{"formula": "6R-CaSi₂", "xc": "r2SCAN+D3(BJ)", "electronic density of states near the Fermi level (within about 0.4 eV) [states/eV per atom]": 0.147}
{"formula": "MoN₂Ti", "sg": "P6̄, #174", "xc": "DFT (PBE)", "electronic density of states near the Fermi level (within about 0.4 eV) [states/eV per atom]": 0.182}
{"formula": "CIY", "case": "free-standing 2D crystal", "xc": "DFT (PBE)", "electronic density of states near the Fermi level (within about 0.4 eV) [states/eV per atom]": 0.264}
{"formula": "NbSiC2", "sg": "P3m1", "case": "Y substituting for Nb (site 3 of 3), 1 in 9", "xc": "rev-vdW-DF2", "electronic density of states near the Fermi level (within about 0.4 eV) [states/eV per atom]": 0.347}
{"formula": "InTa₃", "sg": "Fm3̄m, #225", "xc": "revPBE", "electronic density of states near the Fermi level (within about 0.4 eV) [states/eV per atom]": 0.784}
{"formula": "Ga₃In₂Sc₃", "sg": "P6̄m2, #187", "xc": "MS2", "electronic density of states near the Fermi level (within about 0.4 eV) [states/eV per atom]": 0.722}
{"formula": "Si6CGe5", "sg": "P3m1", "xc": "DFT (PBE)", "electronic density of states near the Fermi level (within about 0.4 eV) [states/eV per atom]": 0.077}
{"formula": "ordered Al₀.₇₅In₀.₂₅", "sg": "R3̄m, #166", "case": "with -1.5% equibiaxial strain applied parallel to (111)", "xc": "DFT-LDA", "electronic density of states near the Fermi level (within about 0.4 eV) [states/eV per atom]": 0.431}
{"formula": "AuBe", "sg": "P2₁3, #198", "case": "In on the Au site, sublattice concentration 1/16", "xc": "DFT (PBEsol)", "electronic density of states near the Fermi level (within about 0.4 eV) [states/eV per atom]": 0.134}
{"formula": "Al₄CuRu", "sg": "R3̄m, #166", "case": "neutral missing Cu atom, 24-atom supercell", "xc": "DFT (PBE)", "electronic density of states near the Fermi level (within about 0.4 eV) [states/eV per atom]": 0.402}
{"formula": "ordered Ta₀.₅Nb₀.₅Cr₂", "sg": "F4̄3m, #216", "xc": "DFT (PBEsol)", "electronic density of states near the Fermi level (within about 0.4 eV) [states/eV per atom]": 0.970}
{"formula": "S₄TaW", "case": "free-standing 2D crystal", "xc": "DFT (PBE)", "electronic density of states near the Fermi level (within about 0.4 eV) [states/eV per atom]": 0.403}
{"formula": "Al₃As₂Ga₃N₃P", "sg": "P31m, #157", "case": "Si on the Ga site (3-fold site), sublattice concentration 1/9", "xc": "r2SCAN meta-GGA", "electronic density of states near the Fermi level (within about 0.4 eV) [states/eV per atom]": 0.105}
{"formula": "C₂TiW", "sg": "R3̄m, #166", "xc": "WC", "electronic density of states near the Fermi level (within about 0.4 eV) [states/eV per atom]": 0.344}
{"formula": "InLi₂Pd", "sg": "F4̄3m, #216", "xc": "DFT (PBEsol)", "remark": "doubtful", "electronic density of states near the Fermi level (within about 0.4 eV) [states/eV per atom]": 0.373}
{"formula": "Ta3Mo3N4", "sg": "P4mm", "case": "O substituting for N (site 4 of 4), 25% O", "xc": "r2SCAN+D3(BJ)-ATM", "electronic density of states near the Fermi level (within about 0.4 eV) [states/eV per atom]": 0.305}